LaYO$_{3}$ (lanthanum yttriate) (No. 161) was studied in r2SCAN meta-GGA, where its electronic permittivity equals 4.13, its lowest optical vibration at Γ equals 120 cm⁻¹, its highest vibration at Γ, with the longitudinal shift equals 598 cm⁻¹ and its mean frequency of the polar vibrations equals 216 cm⁻¹.
MnTaO$_{4}$ (No. 2) was studied in r2SCAN+U, where its calculated band gap equals 1.35 eV.